Task: estimate the r2SCAN meta-GGA result for Zr2CoAs (zirconium cobalt arsenide) in P2_1/m.
Answer: C11 271 GPa, C12 92.1 GPa, C13 79.5 GPa, C22 226 GPa, C23 99.7 GPa and C33 207 GPa

Task: estimate the r²SCAN+rVV10 result for Ba7Al4Sb9 (barium aluminum antimonide) in Pmmn.
Answer: C44 9.2 GPa, C55 19.4 GPa and C66 23.5 GPa

Task: estimate the r2SCAN meta-GGA result for Ca5MgAu6 intermetallic in Immm.
Answer: C44 21.1 GPa, C55 12.4 GPa and C66 18.0 GPa

Q: What does r²SCAN+rVV10 give for Ba4WN4Cl2 in P21/m?
A: The C44 is 9.4 GPa, the C55 is 14.5 GPa, the C66 is 15.6 GPa, the C15 is -6.3 GPa, the C25 is -5.3 GPa and the C35 is -12.7 GPa.